a missing nitrogen atom near the interface of Al0.25Ga0.75N coherently grown on GaN(0001) (6.2 Å inside GaN from its N-polar (000-1) interface with Al0.25Ga0.75N (interface 2), bonded to 4 Ga) was studied in hybrid DFT (HSE06) (remark: one site in one model; a metastable level; this method missed its lab check), where its vertical transition level relative to the valence band maximum of GaN, q = +3 → +2 equals 1.43 eV, its E_rel (q: +3 → +2, after the vertical transition) equals 0.94 eV, its vertical transition level relative to the valence band maximum of GaN, q = +2 → +3 equals -0.34 eV, its E_rel (q: +2 → +3, after the vertical transition) equals 0.83 eV and its 1D configuration coordinate offset ΔQ, charge states +3/+2 equals 3.9 amu^½ Å. wet-chemical oxidation of the Ge–Ge bond in the germanium model GeH2(GeH3)-GeH3 with aqueous HOCl as the oxidant (one-step oxidation, [etchant] = 1 M, 3 extra explicit H2O) was studied in PBE0-D3(BJ)/SMD//B3LYP-D4 (remark: this method missed its lab check; the change with temperature is unreliable; B3LYP-D4 and ωB97M-V disagree, so the saddle may be misplaced; ωB97M-V's barriers for Ge and SiGe are far above those from measured etch rates), where its log10 of the pseudo-first-order Eyring rate constant per bond in s⁻¹ at 80 °C and 1 mol/L etchant equals -6.2. Within PBEsol ΔSCF on HSE06 geometries, a Si atom (bonded to 1 H at 1.54 Å and 3 Si at 2.35 to 2.37 Å; bonded to the added H; 1.5 Å into the Si0.75Ge0.25 from the interface) at interstitial H (charge -1; 0.5 Å into the Si0.75Ge0.25 from the interface) in a stack of SiO2 on Si0.75Ge0.25(001) strained to Si (remark: atoms' shifts narrowly missed their lab check; one small model of the interface; the alloy is an ordered stand-in; the frozen core made Si's shifts 12% too large in test molecules) is found to have a Si 2p core-level shift relative to the mean binding energy inside defect-free Si0.75Ge0.25 of -0.47 eV, a Si 2p initial-state shift with respect to the average binding energy in the interior of the Si0.75Ge0.25 without the defect of -0.71 eV and a core-hole screening term in the silicon 2p photoemission shift from the mean line inside the Si0.75Ge0.25 before the defect is introduced of 0.24 eV. Zr2Au2In (P4/mbm) (r2SCAN structure) was studied in hybrid DFT (HSE06), where its vF (Fermi-surface average) equals 5.22 ×10⁵ m/s. Within DD-PBE0, oxygen vacancy in amorphous In–Ga–Zn–O (In:Ga:Zn = 2:1:2) (sample #3, 161 atoms) (remark: a learned potential made the glass; not checked against measurements) is found to have a long-range migration enthalpy Em from the ground-state site, q = +2 of 1.36 eV. The C primary knock-on atom (PKA) in silicon carbide (P63mc) (polytype 4H, site: one of the inequivalent positions, coordination: 4 Si, cell: 192 atoms at 0 K, recoil: ≈3° off a bond axis and toward that neighbor, angle to closest bond direction: 3°, angle to c: 68°, impact parameter: 0.1 Å to Si lying 1.9 Å ahead, recoil energy: 42.8 eV, one run) was studied in r2SCAN molecular dynamics, where its distance between the recoiling atom and its original site 2.15 fs into the recoil equals 0.55 Å, its distance between the recoiling atom and its original site 3.47 fs into the recoil equals 0.82 Å, its distance between the recoiling atom and its original site 5.03 fs into the recoil equals 0.96 Å, its distance between the recoiling atom and its original site 7.04 fs into the recoil equals 0.84 Å, its distance between the recoiling atom and its original site 11.04 fs into the recoil equals 0.40 Å and its distance between the recoiling atom and its original site 15.87 fs into the recoil equals 0.46 Å. Within PBEsol + Landauer transport, P substituting for Al at the (211) twin boundary in θ-CuAl2 (1.36 solute atoms per nm²) (remark: the same calculation in r2SCAN missed its lab check on pure metals' clean boundaries; may include another fault beside the boundary; may not be converged) is found to have an added area-specific resistance vs. the undoped boundary of 0.124 fΩ m², a Sharvin-corrected specific resistance of 0.991 fΩ m², a mean electron reflection probability of 49.4 % and an areal Landauer conductance of 0.4990 ×10¹⁵ S/m². Within ωB97M-V//PBE0-D3(BJ), the gas-phase reaction W(OEt)6 + NH3 → W(NH2)(OEt)5 + EtOH (remark: not checked against measurements) is found to have a molar enthalpy of reaction, Δ_rH_m, at 298 K of 52.3 kJ/mol, a G(products) − G(reactants) at 298 K and 1 bar of 42 kJ/mol, a G(products) − G(reactants) at 500 K and 1 bar of 33 kJ/mol and a G(products) − G(reactants) at 700 K and 1 bar of 24 kJ/mol.